Nb$_6$PdRu in Pm$\bar{3}$ by DFT (LDA) -> computed band gap 0.00 eV
Na3TaO4 in C2/c by r2SCAN+rVV10 -> net magnetic moment 0.00 μB/atom